Simulation summary

According to HISS, Zr2TaNbGe2 in Immm (-1.5% biaxial strain in the (001) plane) has a near-Fermi-level density of states (DOS, window half-width ≈ 0.2 eV) of 0.312 states/eV per atom, a total energy per atom referenced to zero strain of 9.696 meV/atom and a mean biaxial stress (tension positive) of -5.723 GPa.
According to LDA, tetragonal AgSb in I4₁/amd has a near-Fermi-level density of states (DOS, window half-width ≈ 0.2 eV) of 0.455 states/eV per atom.